Calculated properties

Q: What does DFT (r2SCAN) give for LaZrAs2 (No. 166)?
A: The modulus of rigidity is 56.2 GPa, the elastic modulus (E) is 141 GPa, the Poisson's ratio ν is 0.25, the crystal density is 6.48 g/cm³, the K is 94.7 GPa and the elastic anisotropy index Aᵁ is 1.2.

Q: What does r2SCAN+rVV10 give for UHBr6 (No. 2)?
A: The net magnetization is 0.00 Bohr magnetons per atom.

Q: What does r2SCAN+U+rVV10 give for Rb6VCl8 (No. 225)?
A: The cell volume per atom is 35.2 Å³/atom.

Task: estimate the DFT (r2SCAN) result for La2PdIn (No. 123).
Answer: elastic modulus c11 78.2 GPa, elastic modulus c12 42.8 GPa, elastic modulus c13 52.3 GPa, elastic modulus c33 79.2 GPa, elastic modulus c44 17.5 GPa and elastic modulus c66 22.2 GPa

Q: What does DFT (r2SCAN) give for La3Ir4Si4 (Immm)?
A: The wavelength of the dip in R(λ) is 510 nm and the reflectance at the dip is 42 %.

Q: What does DFT (r2SCAN) give for Ti6NbMo2 (No. 164)?
A: The modulus of rigidity is 37.1 GPa, the elastic modulus (E) is 102 GPa, the Poisson's ratio ν is 0.38, the crystal density is 6.31 g/cm³, the K is 139 GPa and the elastic anisotropy index Aᵁ is 0.78.

Q: What does DFT (r2SCAN) give for LaPtZnGe2 (I-4m2)?
A: The DOS(E_F) (with SOC) is 0.24 per eV per atom.

Task: estimate the r2SCAN+rVV10 result for Ba2HfTe2S2 (I4/mmm).
Answer: elastic modulus c11 118 GPa, elastic modulus c12 40.1 GPa, elastic modulus c13 18.7 GPa, elastic modulus c33 86.1 GPa, elastic modulus c44 16.4 GPa and elastic modulus c66 41.4 GPa

Task: estimate the DFT (r2SCAN) result for AgTi2(AsO4)3 (No. 167).
Answer: avg. Bader charge (Ag) 0.78 e, avg. Bader charge (Ti) 2.45 e, avg. Bader charge (As) 2.93 e and avg. Bader charge (O) -1.21 e

Task: estimate the r2SCAN+rVV10 result for RbGeVTe3 (No. 11).
Answer: electron density-of-states effective mass 6.1 m_e, CB effective density of states at 300 K 3.7e+20 cm^-3, energy of the next same-spin conduction band above the lowest conduction band 0.00 eV, energy offset to the CBM of the other spin channel 0.81 eV, hole effective mass m_p* 0.90 m_e and valence band DOS mass 2.2 m_e

Task: estimate the DFT (r2SCAN) result for Cs2NaAu2 (No. 15).
Answer: formation energy per atom -0.28 eV atom⁻¹

Task: estimate the DFT (r2SCAN) result for CuWO4 (No. 2).
Answer: slope of E_g versus pressure -42.8 meV/GPa, computed band gap volume deformation potential 3.03 eV, slope of ln(magnetic moment) vs. ln(volume) 0.10 and K 70.8 GPa
In experiments on it, the bulk modulus is 139 GPa.

Task: estimate the r2SCAN+rVV10 result for C12H16Cl2CuN4O8 (P-1).
Answer: magnetization 0.029 T

Q: What does r2SCAN+rVV10 give for Ba3In2As4 (No. 58)?
A: The Ba 5p PDOS per atom integrated over occupied states is 6.0, the DOS-weighted average of E − E_VBM over occupied Ba 5p states is -13.23 eV, the In 5s PDOS per atom integrated over occupied states is 1.1, the DOS-weighted average of E − E_VBM over occupied In 5s states is -5.73 eV, the In 5p PDOS per atom integrated over occupied states is 1.8 and the As 4s PDOS per atom integrated over occupied states is 1.7.

Q: What does DFT (r2SCAN) give for Ce4NpS10 (No. 87)?
A: The avg. Bader charge (Ce) is 1.99 e, the avg. Bader charge (Np) is 2.08 e and the avg. Bader charge (S) is -1.00 e.

Q: What does DFT (r2SCAN) give for the 121Sb Mössbauer spectrum of La2Rh4PdSb3 (P-4m2)?
A: The mean isomer shift δ with respect to InSb is 1.85 mm/s.

Task: estimate the hybrid DFT (HSE06) result for GeF2 (No. 15).
Answer: computed smallest valence-to-conduction band separation at the same k-point 5.04 eV and computed band gap including spin-orbit coupling 5.00 eV

Task: estimate the r2SCAN+rVV10 result for NdSb2 (No. 64).
Answer: bulk modulus B 63 GPa

Q: What does r2SCAN+U give for SrMnO4 (No. 14)?
A: The modulus of rigidity is 28.0 GPa, the elastic modulus (E) is 72.7 GPa, the Poisson's ratio ν is 0.30, the crystal density is 4.02 g/cm³, the K is 59.6 GPa and the elastic anisotropy index Aᵁ is 0.96.

Q: What does DFT (r2SCAN) give for BaP10 (No. 36)?
A: The zz component of the Ba electric-field-gradient tensor in its principal axis system is 4.35 ×10²¹ V/m², the asymmetry parameter η of the Ba EFG tensor is 0.31, the Ba NQCC (absolute value) is 24.8 MHz and the highest ν_NQR(Ba) is 12.6 MHz.

Task: estimate the DFT (r2SCAN) result for MnPd4Al (Cmmm).
Answer: distance between the nearest manganese and palladium atoms 2.60 Å and distance between the nearest palladium and aluminum atoms 2.60 Å

Q: What does r2SCAN+rVV10 give for BiSn4Te5 (I4/m)?
A: The CIE 1976 lightness is 89, the colour parameter a* is 3, the b* value is 1 and the C*_ab is 3.

Q: What does DFT (r2SCAN) give for WPt2Ge3 (No. 26)?
A: The DOS(E_F) (with SOC) is 0.20 per eV per atom.

Task: estimate the DFT (r2SCAN) result for Nb6Mo5Ga (No. 71).
Answer: DOS at the Fermi level 0.56 per eV per atom